{"compound": "the aqueous conversion of [Ba(C6H6O7)(H2O)8] (distorted bicapped square antiprismatic, singlet, ligand bound by 1 alcohol OH and 1 carboxyl O, protonated at carboxyl O and coordinated alcohol O) to [Ba(C6H6O7)(H2O)7] (capped square antiprismatic, singlet, ligand bound by 2 carboxyl O, protonated at alcohol O and carboxyl O)", "system": "balanced by liquid water; ligand, in any protonation state: citrate", "method": "r2SCAN-D4/SMD//B3LYP-D4 with no outer waters", "remark": "not checked against measurements", "standard Gibbs energy change at 25 °C [kJ/mol]": -22.6}
{"compound": "amorphous GeS2", "system": "one HCl molecule, at one cell's lowest site, centred 3.56 Å from the nearest atom of the undisturbed glass, closest contact H to S 2.37 Å", "method": "r2SCAN+rVV10", "remark": "not checked against measurements; a learned potential made the glass; for the intact gas, which may also react with the glass", "solution energy (from the free gas, negative if bound) [eV]": -0.45, "zero-point correction to the solution energy [eV]": 0.03}